DFT results

According to r²SCAN ΔSCF on r²SCAN+rVV10 geometries, a C atom (in a molecule with no bond to the surface; bonded to 3 H and N; one of 6 alike) of intact adsorbed HfCp(NMe2)3 on amorphous SiO2 surface with OH at an areal density of 4.1 nm⁻² (coverage 0.69 per nm²) (remark: its lab check passed, but had no case like this; one small patch, and a learned potential made the glass; the surface is metastable, as it has a lower form; at best metastable, as a reacted form is lower) has a BE(C 1s) relative to E_vac of the surface prior to adsorption (single-line experimental calibration) of 290.91 eV.
According to r²SCAN ΔSCF on r²SCAN+rVV10 geometries, a C atom (bonded to H and 2 C, and to Mo of the surface; one of 2 alike) of intact adsorbed RuCp2 on bare Mo(110) (coverage 0.89 per nm²) (remark: its lab check passed, but had no case like this; partly dissociated, with a bond stretched by over 18%) has a C 1s core-electron binding energy (CEBE) from E_F on a scale anchored to one measured line of 283.84 eV.
At the HSE06 ΔSCF on r²SCAN+rVV10 geometries level, a C atom (in C13H17HfO; bonded to 3 H and C; C-C 1.50 Å) of the adsorbed product of the step O-H* + Hf(MeCp)2Me(OMe) → O-Hf(MeCp)2(OMe)* + CH4 on hydroxylated α-Al2O3(0001), with 15.3 bridging OH per nm² (coverage 0.73 per nm²) (remark: its lab check passed, but had no case like this; the product may have lower forms) shows a BE(C 1s) relative to E_vac of the surface prior to adsorption (single-line experimental calibration) of 289.27 eV.
At the r²SCAN ΔSCF on r²SCAN+rVV10 geometries level, a C atom (bonded to 3 H and N; one of 8 alike) of intact adsorbed Zr(NMe2)4 on amorphous InGaZnO4 surface with OH at an areal density of 6.9 nm⁻² (coverage 0.86 per nm²) (remark: its lab check passed, but had no case like this; one small patch, and a learned potential made the glass; the surface is metastable, as it has a lower form; at best metastable, as a reacted form is lower) shows a BE(C 1s) relative to E_vac of the surface prior to adsorption (single-line experimental calibration) of 290.55 eV.